Computed values

BiSc2O2 (I4/mmm) was studied in r2SCAN, with independent particles, where its thin-film extinction coefficient (k) at λ = 193 nm equals 1.09 and its optical constant n of the film at a wavelength of 193 nm equals 1.44.